First-principles data

According to r2SCAN, the N recoil in BN in F4̄3m (E_recoil = 32.6 eV, single run, T = 0 K, N = 184 atoms, CN = 4 (B), PKA direction [0.75 0.4 1], 54° off the PKA→B bond vector, impact parameter b = 0.9 Å to N 2.4 Å ahead) (remark: not checked against measurements) has a maximum potential energy along the trajectory relative to the perfect crystal of 26.56 eV.